With HSE06 hybrid DFT, we obtain for a substitutional Ga impurity at the Co site (Ga_Co) in natrochalcite-type NaH3Co2Mo2O10 (substitution level 1/4) (remark: doubtful: the cell isn't fully relaxed) a calculated largest energy gap near the Fermi level of 2.866 eV, a calculated HOMO-LUMO gap of 0.074 eV, a cell spin magnetic moment of 8 Bohr magnetons and a maximum local spin moment of 2.693 Bohr magnetons.
With EV93, we obtain for a substitutional In impurity at the Ge site (In_Ge) (next to 2 Ni, 2 Pt and 6 Ti) in Ti3Pt2NiGe3 (space group No. 44) (substitution level 1/12) a calculated largest energy gap near the Fermi level of 0.689 eV and a calculated HOMO-LUMO gap of 0.000 eV.